First-principles data

Crystal  Case  Theory  Remark  Result
Si0.5Ge0.5(100) with OH and H coadsorbed at the Si and Ge sites, respectively, of every dimer, on alternate sides of the row  O atom (in O3Ru; bonded to Ru, and to Si of the surface) of reacted RuO4 (split into O2Ru (on Ge and Si), O (on Si) and O (on Ge and Si)), coverage = 0.82/nm2  r2SCAN+rVV10  one random arrangement of the alloy; other products may be lower  bond length O-Ru 1.96 Å; bond length O-Si (to the surface) 1.62 Å; height above the adsorbate-free surface's top heavy atom 0.1 Å
InP(110) (clean surface)  O atom (bonded to Ru, and to In of the surface; one of 2 alike) of intact adsorbed RuO4, coverage = 0.68/nm2  r2SCAN+rVV10  partly dissociated, with a bond stretched by over 18%; at best metastable, as a reacted form is lower  bond length O-Ru 1.74 Å; bond length O-In (to the surface) 2.23 Å; height above the adsorbate-free surface's top heavy atom 1.6 Å